According to DFT-PBEsol, α-CsCl (under biaxial strain of -0.5% in the (111) plane) has a calculated VBM–CBM gap of 5.2 eV. In the lab, unstrained CsCl (Pm-3m) shows a band gap of 8.2 eV.